DFT results

isolated system of one neutral sulfur atom and one neutral tungsten atom, lowest state found, impact parameter b = 0, vs. E$_{cm}$
functional: scalar-relativistic CCSD(T)
remark: not checked against measurements
minimum interatomic separation R$_{min}$ in a collision at 1000 eV: 0.580 Å

amorphous Ga-Zn-O with Ga:Zn = 2:1, Ga atom (bonded to 4 O at 1.81 to 1.91 Å) (the higher in coupling of 2 such), undefected host, quenched structure no. 2
functional: DFT (r2SCAN)
remark: such values missed their lab check; a learned potential made the glass
C_Q(⁷¹Ga): 27.8 MHz
η$_Q$: 0.26